* V4O7F5 in P1: r2SCAN+U m*_DOS (electrons) 7.9 m_e, Nc at 300 K 5.6e+20 cm^-3, energy offset of the next same-spin conduction band 0.51 eV, hole effective mass mp* 49 m_e, m*_DOS,h 20 m_e, valence band effective density of states Nv at 300 K 2.3e+21 cm^-3
* RbIn2NpBr6 in No. 146: r2SCAN+rVV10 m*_DOS (electrons) 18 m_e, Nc at 300 K 1.9e+21 cm^-3, energy offset of the next same-spin conduction band 0.09 eV, separation between Ec↑ and Ec↓ 0.64 eV, m*_DOS,h 15 m_e, valence band effective density of states Nv at 300 K 1.4e+21 cm^-3
* NaCa2AtO6 in P21/c: r2SCAN meta-GGA m*_DOS (electrons) 0.91 m_e, Nc at 300 K 2.2e+19 cm^-3, CB1–CB2 separation 0.27 eV, hole effective mass mp* 18 m_e, m*_DOS,h 16 m_e, valence band effective density of states Nv at 300 K 1.6e+21 cm^-3
* Sr4Y3F17 in No. 1: r2SCAN meta-GGA m*_DOS (electrons) 1.0 m_e, Nc at 300 K 2.6e+19 cm^-3, CB1–CB2 separation 0.61 eV, m*_DOS,h 29 m_e, valence band effective density of states Nv at 300 K 3.8e+21 cm^-3, VB1–VB2 splitting 0.01 eV
* Ba2Ti7O16 in No. 148: r2SCAN meta-GGA m*_DOS (electrons) 17 m_e, Nc at 300 K 1.8e+21 cm^-3, CB1–CB2 separation 0.00 eV, hole effective mass mp* 3.3 m_e, m*_DOS,h 6.9 m_e, valence band effective density of states Nv at 300 K 4.5e+20 cm^-3
* TaCoGe in No. 216: r2SCAN meta-GGA m*_DOS (electrons) 3.2 m_e, Nc at 300 K 1.4e+20 cm^-3, CB1–CB2 separation 0.34 eV, hole effective mass mp* 1.2 m_e, m*_DOS,h 5.2 m_e, valence band effective density of states Nv at 300 K 3e+20 cm^-3
* Rb3BiSe3 in P213: r2SCAN+rVV10 m*_DOS (electrons) 8.7 m_e, Nc at 300 K 6.4e+20 cm^-3, CB1–CB2 separation 0.00 eV, hole effective mass mp* 9.8 m_e, m*_DOS,h 13 m_e, valence band effective density of states Nv at 300 K 1.1e+21 cm^-3
* Cs4UGe8O20 in No. 14: r2SCAN+U m*_DOS (electrons) 0.41 m_e, Nc at 300 K 6.6e+18 cm^-3, energy offset of the next same-spin conduction band 0.41 eV, separation between Ec↑ and Ec↓ 0.02 eV, m*_DOS,h 13 m_e, valence band effective density of states Nv at 300 K 1.2e+21 cm^-3
* C14H7ClN4O5 in No. 2: r2SCAN+rVV10 m*_DOS (electrons) 9.8 m_e, Nc at 300 K 7.8e+20 cm^-3, CB1–CB2 separation 0.00 eV, hole effective mass mp* 20 m_e, m*_DOS,h 11 m_e, valence band effective density of states Nv at 300 K 8.6e+20 cm^-3
* C13H19ClO3 in P-1: r2SCAN+rVV10 m*_DOS (electrons) 17 m_e, Nc at 300 K 1.8e+21 cm^-3, CB1–CB2 separation 0.00 eV, hole effective mass mp* 40 m_e, m*_DOS,h 19 m_e, valence band effective density of states Nv at 300 K 2e+21 cm^-3
* CsCuZnSe2 in No. 67: r2SCAN+rVV10 m*_DOS (electrons) 0.44 m_e, Nc at 300 K 7.2e+18 cm^-3, CB1–CB2 separation 0.08 eV, hole effective mass mp* 1.7 m_e, m*_DOS,h 2.1 m_e, valence band effective density of states Nv at 300 K 7.7e+19 cm^-3
* KPH2S4 in No. 23: r2SCAN meta-GGA m*_DOS (electrons) 1.5 m_e, Nc at 300 K 4.6e+19 cm^-3, CB1–CB2 separation 1.35 eV, hole effective mass mp* 1.3 m_e, m*_DOS,h 1.5 m_e, valence band effective density of states Nv at 300 K 4.8e+19 cm^-3
* MgMn6(PO4)6 in No. 1: r2SCAN+U m*_DOS (electrons) 7.4 m_e, Nc at 300 K 5e+20 cm^-3, energy offset of the next same-spin conduction band 0.08 eV, m*_DOS,h 18 m_e, valence band effective density of states Nv at 300 K 1.9e+21 cm^-3, spacing between the uppermost valence band and the next one of like spin 0.01 eV
* Rb3LiPa2Te6 in No. 12: r2SCAN+rVV10 m*_DOS (electrons) 17 m_e, Nc at 300 K 1.8e+21 cm^-3, energy offset of the next same-spin conduction band 0.00 eV, m*_DOS,h 28 m_e, valence band effective density of states Nv at 300 K 3.7e+21 cm^-3, spacing between the uppermost valence band and the next one of like spin 1.15 eV
* ScNbIr2Sb2 in No. 31: r2SCAN meta-GGA m*_DOS (electrons) 1.0 m_e, Nc at 300 K 2.7e+19 cm^-3, CB1–CB2 separation 0.00 eV, hole effective mass mp* 0.69 m_e, m*_DOS,h 1.7 m_e, valence band effective density of states Nv at 300 K 5.3e+19 cm^-3
* (H3O)NO3·2H2O in P212121: r2SCAN+rVV10 m*_DOS (electrons) 11 m_e, Nc at 300 K 8.6e+20 cm^-3, CB1–CB2 separation 0.00 eV, m*_DOS,h 29 m_e, valence band effective density of states Nv at 300 K 3.9e+21 cm^-3, VB1–VB2 splitting 0.00 eV
* CsRuIO6 in No. 149: r2SCAN meta-GGA m*_DOS (electrons) 12 m_e, Nc at 300 K 1e+21 cm^-3, energy offset of the next same-spin conduction band 0.00 eV, separation between Ec↑ and Ec↓ 1.10 eV, hole effective mass mp* 1.6 m_e, m*_DOS,h 3.1 m_e
* C5H4CuO4 in P41212: r2SCAN+rVV10 m*_DOS (electrons) 11 m_e, Nc at 300 K 9.2e+20 cm^-3, energy offset of the next same-spin conduction band 0.03 eV, hole effective mass mp* 14 m_e, m*_DOS,h 9.7 m_e, valence band effective density of states Nv at 300 K 7.6e+20 cm^-3
* MnInBr3 in No. 62: r2SCAN+U+rVV10 m*_DOS (electrons) 1.5 m_e, Nc at 300 K 4.4e+19 cm^-3, energy offset of the next same-spin conduction band 0.00 eV, hole effective mass mp* 1.2 m_e, m*_DOS,h 2.1 m_e, valence band effective density of states Nv at 300 K 7.7e+19 cm^-3
* Rb2PBr5 in No. 107: r2SCAN+rVV10 m*_DOS (electrons) 1.6 m_e, Nc at 300 K 5.3e+19 cm^-3, CB1–CB2 separation 0.90 eV, hole effective mass mp* 1.8 m_e, m*_DOS,h 4.9 m_e, valence band effective density of states Nv at 300 K 2.8e+20 cm^-3
* BaPbSn in No. 156: r2SCAN meta-GGA m*_DOS (electrons) 0.76 m_e, Nc at 300 K 1.7e+19 cm^-3, CB1–CB2 separation 0.48 eV, hole effective mass mp* 0.10 m_e, m*_DOS,h 0.71 m_e, valence band effective density of states Nv at 300 K 1.5e+19 cm^-3
* C8H4B2S6 in No. 14: r2SCAN+rVV10 m*_DOS (electrons) 4.3 m_e, Nc at 300 K 2.2e+20 cm^-3, CB1–CB2 separation 0.07 eV, hole effective mass mp* 3.4 m_e, m*_DOS,h 3.9 m_e, valence band effective density of states Nv at 300 K 1.9e+20 cm^-3
* Na2LiNpCl8 in No. 10: r2SCAN+rVV10 m*_DOS (electrons) 5.6 m_e, Nc at 300 K 3.4e+20 cm^-3, energy offset of the next same-spin conduction band 0.07 eV, separation between Ec↑ and Ec↓ 0.76 eV, hole effective mass mp* 10 m_e, m*_DOS,h 6.1 m_e
* Sr2YMn2AlO7 in No. 46: r2SCAN+U m*_DOS (electrons) 0.60 m_e, Nc at 300 K 1.2e+19 cm^-3, energy offset of the next same-spin conduction band 0.00 eV, hole effective mass mp* 4.3 m_e, m*_DOS,h 11 m_e, valence band effective density of states Nv at 300 K 9.7e+20 cm^-3
* zinc sulphide polytype 54R: r2SCAN meta-GGA m*_DOS (electrons) 0.20 m_e, Nc at 300 K 2.3e+18 cm^-3, CB1–CB2 separation 0.01 eV, hole effective mass mp* 1.4 m_e, m*_DOS,h 2.0 m_e, valence band effective density of states Nv at 300 K 7.2e+19 cm^-3; vs measured: ZnS (phase not stated): hole mass 0.59 m_e
* Na3IrF6 in No. 14: r2SCAN meta-GGA m*_DOS (electrons) 9.9 m_e, Nc at 300 K 7.8e+20 cm^-3, CB1–CB2 separation 0.00 eV, m*_DOS,h 29 m_e, valence band effective density of states Nv at 300 K 3.8e+21 cm^-3, VB1–VB2 splitting 0.00 eV
* Sr4SnTe5 in No. 139: r2SCAN+rVV10 m*_DOS (electrons) 0.78 m_e, Nc at 300 K 1.7e+19 cm^-3, CB1–CB2 separation 0.20 eV, hole effective mass mp* 0.17 m_e, m*_DOS,h 0.70 m_e, valence band effective density of states Nv at 300 K 1.5e+19 cm^-3
* MgSe2 in P63/mmc: r2SCAN+rVV10 m*_DOS (electrons) 0.13 m_e, Nc at 300 K 1.2e+18 cm^-3, CB1–CB2 separation 2.39 eV, hole effective mass mp* 0.72 m_e, m*_DOS,h 3.5 m_e, valence band effective density of states Nv at 300 K 1.6e+20 cm^-3
* LiFeF4 in No. 15: r2SCAN+U m*_DOS (electrons) 29 m_e, Nc at 300 K 4e+21 cm^-3, energy offset of the next same-spin conduction band 0.00 eV, hole effective mass mp* 7.6 m_e, m*_DOS,h 8.6 m_e, valence band effective density of states Nv at 300 K 6.3e+20 cm^-3
* RaEu2NiO5 in No. 71: r2SCAN+U m*_DOS (electrons) 16 m_e, Nc at 300 K 1.5e+21 cm^-3, energy offset of the next same-spin conduction band 0.00 eV, hole effective mass mp* 1.8 m_e, m*_DOS,h 2.1 m_e, valence band effective density of states Nv at 300 K 7.5e+19 cm^-3
* NaLiAg2I4 in No. 82: r2SCAN+rVV10 m*_DOS (electrons) 0.30 m_e, Nc at 300 K 4.2e+18 cm^-3, CB1–CB2 separation 1.35 eV, hole effective mass mp* 1.7 m_e, m*_DOS,h 4.1 m_e, valence band effective density of states Nv at 300 K 2.1e+20 cm^-3
* SrCaCdBiAs in No. 36: r2SCAN+rVV10 m*_DOS (electrons) 0.26 m_e, Nc at 300 K 3.3e+18 cm^-3, CB1–CB2 separation 0.23 eV, hole effective mass mp* 0.19 m_e, m*_DOS,h 0.26 m_e, valence band effective density of states Nv at 300 K 3.4e+18 cm^-3